tetragonal PtCo8 [I4/mmm, tetragonal]; PBEsol; DOS within ~0.4 eV of EF 1.131 states/eV per atom; near-EF spin polarization -57.22 %; maximum local spin moment 1.654 Bohr magnetons
6R-TaS2, Pd_Ta defect (site 1 of 2), 1 out of 8; HSE06+D3(BJ); DOS within ~0.4 eV of EF 0.386 states/eV per atom
orthorhombic Ca2Ir5B4 [Fmmm, orthorhombic], V_Ir (q = 0) defect (site 3 of 3), 44-atom supercell; HSE06; DOS within ~0.4 eV of EF 0.244 states/eV per atom
tetragonal Mn2IrCo2NiGa2 [P-4m2, tetragonal]; r2SCAN; DOS within ~0.4 eV of EF 0.425 states/eV per atom; near-EF spin polarization 28.02 %; maximum local spin moment 3.432 Bohr magnetons
monoclinic Ba2GeTe5 [Cm, monoclinic], V_Ba (q = 0) defect, 32-atom supercell; MS1; DOS within ~0.4 eV of EF 0.340 states/eV per atom
hexagonal Sc4AlN3 [P63/mmc, hexagonal], Si_Al defect, Si doping level: 25%; SOGGA; DOS within ~0.4 eV of EF 0.251 states/eV per atom
cubic Ti6PdAu [Pm-3, cubic], V_Ti (q = 0) defect, 32-atom supercell; HSE06; DOS within ~0.4 eV of EF 0.794 states/eV per atom
TiAuIn2 [P4/mmm], Cd substituting for In, 1 in 16; HSEsol; DOS within ~0.4 eV of EF 0.448 states/eV per atom
orthorhombic MoP2 [Cmc21, orthorhombic]; HSE06; DOS within ~0.4 eV of EF 0.122 states/eV per atom
TiV2Pt9 [P4/mmm], Zr substituting for V, 1 in 8; PBEsol; DOS within ~0.4 eV of EF 0.842 states/eV per atom; near-EF spin polarization 58.41 %; net spin magnetisation per cell 9.678 Bohr magnetons; maximum local spin moment 1.557 Bohr magnetons
rhombohedral PtCu6 [R-3m, rhombohedral], Pt_Cu (q = 0) defect (site 2 of 3), 28-atom supercell; r2SCAN; DOS within ~0.4 eV of EF 0.304 states/eV per atom
tetragonal Mg3Pt12Bi [P4/mmm, tetragonal], V_Mg (q = 0) defect (site 2 of 2), 32-atom supercell; mBEEF; DOS within ~0.4 eV of EF 0.678 states/eV per atom